Calculations on trigonal SrMg2Sb2 in P-3m1, #164 with DFT (LDA) yield a m_e* of 0.29 m₀. With LDA+SOC, we obtain for beta-MgPd3 in Pm-3m (on the lattice of TiPd3) a density of electronic states g(E) within roughly 0.2 eV on either side of the Fermi level of 0.913 states/eV per atom and an average band velocity magnitude at E_F of 3.446 10⁵ m/s.